Q: What does HSE06 (relaxed in HSE06) give for interstitial O2 in a-InGaZnO4 (cooling rate 270 K/ps) (EF at the CBM, relative to O2 gas) (remark: a learned potential made the glass; not checked against measurements, and a related check on crystals missed; without dispersion)?
A: The standard deviation of the defect formation energy over void-adjacent sites (q = 0) is 0.36 eV, the standard deviation of the defect formation energy over void-adjacent sites (q = -1) is 0.27 eV and the standard deviation of the defect formation energy over void-adjacent sites (q = -2) is 0.37 eV.